Calculated properties

La3GaO (Pm-3m)
functional: linear response in PBEsol
electron-phonon coupling constant: 0.38

hexagonal strontium gold arsenide SrAuAs (P6₃/mmc)
functional: DFT-r2SCAN
mass per unit volume: 8.03 g cm⁻³
signed distance to the hull of all other phases (positive above): -118 meV atom⁻¹
atomisation energy per atom: 3.76 eV atom⁻¹
electronic density of states at the Fermi level N(EF): 0.03 per eV per atom

monoclinic Na₃Ti₂Si₂O₁₂P (Cc)
functional: DFT-r2SCAN
modulus of rigidity (G): 59 GPa
elastic modulus (E): 149 GPa

CaAl2Te4 (I-4)
functional: DFT-r2SCAN
ion-clamped dielectric constant: 6.44